Rb2UP2O8 (space group P-3) | r2SCAN+U | absolute local spin moment on U including SOC 1.60 Bohr magnetons | total spin mag. moment incl. SO coupling 1.89 μB per formula unit
Sr6N3H2Cl (space group P-3m1) | r²SCAN | mh (∥ ab) 12 m_e
La2Mg4PdPt (space group Amm2) | r²SCAN | density of states at the Fermi energy including spin-orbit interaction 0.51 per eV per atom
NiZr2AsP (space group P63/mmc) | r²SCAN | closest Ni–P contact distance 2.19 angstrom | closest Zr–As contact distance 2.69 angstrom
La3SiN (space group P4/mbm) | r2SCAN+rVV10 | closest La–N contact distance 2.52 angstrom | closest La–Si contact distance 3.19 angstrom
MgYbF4 (space group C2/c) | r²SCAN | per-atom electron population of the occupied Yb(5d) states 0.7 | centroid of the occupied Yb 5d PDOS (EF = 0) -9.46 eV | per-atom electron population of the occupied Yb(4f) states 13.8 | centroid of the occupied Yb 4f PDOS (EF = 0) -0.07 eV | per-atom electron population of the occupied F(2p) states 5.7 | centroid of the occupied F 2p PDOS (EF = 0) -9.01 eV
SnV3C (space group Cmcm) | r²SCAN | bulk modulus B 137 GPa
Au2NaCs2 (space group C2/c) | r²SCAN | average volume per atom 38.3 Å3/atom
GaScO3 (space group C2/c) | r²SCAN | B/G ratio 2.39 | speed of longitudinal sound waves 7.53 km/s | transverse sound velocity 3.90 km/s | average speed of sound 4.36 km/s | T_Debye 572 K | minimum lattice thermal conductivity 1.6 W m⁻¹ K⁻¹
TaSiAs (space group P4/nmm) | r²SCAN | imaginary part of the interband dielectric function at 0.5 eV 22 | imaginary part of the interband dielectric function at 0.75 eV 20 | imaginary part of the interband dielectric function at 1 eV 16 | imaginary part of the interband dielectric function at 1.25 eV 16 | imaginary part of the interband dielectric function at 1.5 eV 14 | imaginary part of the interband dielectric function at 2 eV 17
C14H9IN4O2 (space group P-1) | r2SCAN+rVV10 | computed smallest direct band-gap energy Eg,dir 1.95 eV | computed fundamental gap including spin–orbit effects 1.85 eV
Bi2Y4AsSe (space group P2/m) | r2SCAN+rVV10 | Y 4d PDOS at EF (states/eV/Y atom) 0.41 | Bi 6s PDOS at EF (states/eV/Bi atom) 0.002 | Bi 6p PDOS at EF (states/eV/Bi atom) 0.095 | As 4s PDOS at EF (states/eV/As atom) 0.003 | As 4p PDOS at EF (states/eV/As atom) 0.057 | Se 4p PDOS at EF (states/eV/Se atom) 0.045